DFT results

Formula  Case  Method  Remark  Result
bare Rh(111)  S atom (in CH3S; bonded to C, and to 3 Rh of the surface) of reacted MeSH (split into CH3S (on Rh) and H (on Rh)), coverage 1.01 per nm²  PBEsol ΔSCF on r2SCAN+rVV10 geometries  not checked against measurements; other products may be lower  core-level S 2p3/2 binding-energy shift (relative to S bonded to H and C in gaseous MeSH, after adding the adsorbate-free surface's work function) -1.14 eV
bare Mo(110) surface  S atom (bonded to 2 O, and to Mo of the surface) of intact adsorbed SO2, coverage 0.89 per nm²  RPBE ΔSCF on r2SCAN+rVV10 geometries  not checked against measurements; at best metastable, as a reacted form is lower  core-level S 2p3/2 binding-energy shift (relative to S bonded to 2 O in gaseous SO2, after adding the adsorbate-free surface's work function) -5.82 eV
pristine TiN (100) facet  S atom (in OS; bonded to O, and to Ti of the surface) of reacted SOCl2 (split into OS (on Ti) and 2 × Cl (on Ti)), coverage 0.86 per nm²  PBEsol ΔSCF on r2SCAN+rVV10 geometries  not checked against measurements; other products may be lower  core-level S 2p3/2 binding-energy shift (relative to S bonded to O and 2 Cl in gaseous SOCl2, after adding the adsorbate-free surface's work function) -9.26 eV
bare (11-20) face of 4H-SiC  S atom (in C2H5S; bonded to C, and to Si of the surface) of reacted EtSH (split into C2H5S (on Si) and H (on C)), coverage 0.93 per nm²  r2SCAN ΔSCF on r2SCAN+rVV10 geometries  not checked against measurements; other products may be lower  core-level S 2p3/2 binding-energy shift (relative to S bonded to H and C in gaseous EtSH) -2.17 eV; initial-state part of the S 2p3/2 shift (relative to S bonded to H and C in gaseous EtSH) 0.07 eV; final-state (screening) part of the S 2p3/2 shift (relative to S bonded to H and C in gaseous EtSH) -2.24 eV
Ir(111) with one fcc-bound O atom per four top-layer Ir atoms (2×2 periodicity)  S atom (bonded to O and 2 Cl, and to Ir of the surface) of intact adsorbed SOCl2, coverage 0.98 per nm²  PBEsol ΔSCF on r2SCAN+rVV10 geometries  not checked against measurements; at best metastable, as a reacted form is lower  core-level S 2p3/2 binding-energy shift (relative to S bonded to O and 2 Cl in gaseous SOCl2, after adding the adsorbate-free surface's work function) -2.82 eV